DFT results

r²SCAN+rVV10 run on C2/m As2Te3(001) on P63/mmc InSe(0001) finished: work of interfacial separation = 0.26 J/m^2, shortest film–substrate distance = 3.34 angstrom, interface dipole potential step ΔV = 0.01 eV
HSE06 + SOC run on Cd0.4375Mg0.5625Se0.625Te0.375–Hg0.375Cd0.625S0.625Te0.375 heterointerface grown on GaSb(001) finished: E_c(second layer) - E_c(first layer) = -1.026 eV, E_v(first layer) - E_v(second layer) = -0.240 eV, calculated energy gap of the first layer = 2.022 eV, calculated energy gap of the second layer = 0.756 eV
HSE06 + SOC run on InAs0.625P0.375/In0.875Ga0.125As on GaSb(110) finished: E_c(second layer) - E_c(first layer) = -0.149 eV, E_v(first layer) - E_v(second layer) = -0.130 eV, calculated energy gap of the first layer = 0.456 eV, calculated energy gap of the second layer = 0.177 eV
r²SCAN+rVV10 run on Cu(111) on top of Hf-terminated SrHfO3(101) (orthorhombic perovskite type) (remark: this method failed a lab check: a work of adhesion's change between two substrates) finished: work of separation (WoS) = 1.23 J/m^2, adhesion work (no more than twice the surface energy of the metal) = 1.23 J/m^2, contact angle θ = 110 °
DFT-r2SCAN run on Pd3Tl gate on a-HfO2 (remark: a learned potential made the glass; this method failed a lab check: effective work function on HfO₂) finished: metal gate effective work function = 4.596 eV
DFT-r2SCAN run on Ta2C deposited on O-terminated diamond(001) finished: interface energy = -3.49 J/m^2
HSE06 + SOC run on GaAs/Zn0.875Mg0.125Se on GaAs(110) finished: E_v(first layer) - E_v(second layer) = 1.046 eV, calculated energy gap of the first layer = 1.304 eV, calculated energy gap of the second layer = 2.425 eV
r²SCAN+rVV10 run on Au(111) on NbO(110) (niobium monoxide structure) finished: work of separation (WoS) = 2.51 J/m^2, contact angle θ = 0 °, interfacial distance = 2.21 angstrom
r²SCAN+rVV10 with HSE06 band edges run on Nb(100)/1L WSSe (Se side down) contact (remark: this method failed a lab check: a barrier's change between two contacts, against spectra) finished: electron barrier height = 0.706 eV, hole barrier height = 1.224 eV
r²SCAN+rVV10 with HSE06 band edges run on TaS2/1L GeSe contact (remark: this method failed a lab check: a barrier's change between two contacts, against spectra) finished: electron barrier height = 1.847 eV, hole barrier height = 0.023 eV
r²SCAN with HSE06 band edges run on PtSn on 4H-SiC(0001) (remark: this method failed its lab check) finished: electron barrier height = 1.87 eV, hole barrier height = 1.27 eV
r²SCAN+rVV10 with HSE06 band edges run on Pb2O3(100)/YScO3(001) interface finished: E_v(film) - E_v(substrate) = 0.55 eV, E_c(film) - E_c(substrate) = -3.77 eV
DFT-r2SCAN run on Bi substituting for Si at the PtSi(110)/Si(111) interface, 0.65×10¹⁴ atoms/cm² (remark: an idealized interface; this method failed its lab check) finished: E_seg (from bulk Si) = -1.37 eV, energy to transfer the dopant from the PtSi interior to the interface = -2.07 eV, ΔΦ_Bn (doped − undoped) = -0.03 eV
a dielectric-dependent hybrid + SOC run on BaTi0.75Hf0.25O3–LaScO3 heterointerface grown on LaScO3(001) finished: E_v(first layer) - E_v(second layer) = 0.190 eV, calculated energy gap of the first layer = 3.395 eV, calculated energy gap of the second layer = 6.168 eV
r²SCAN with hybrid band edges run on a-Si0.8Ti0.2O2/4H-SiC (remark: a learned potential made the glass; this method failed a lab check: barrier for electrons) finished: ΔE_c (insulator relative to the semiconductor) = 1.636 eV
HSE06 + SOC run on In0.75Al0.0625Ga0.1875P/InP on InP(110) finished: E_c(second layer) - E_c(first layer) = -0.026 eV, E_v(first layer) - E_v(second layer) = 0.049 eV, calculated energy gap of the first layer = 1.362 eV, calculated energy gap of the second layer = 1.384 eV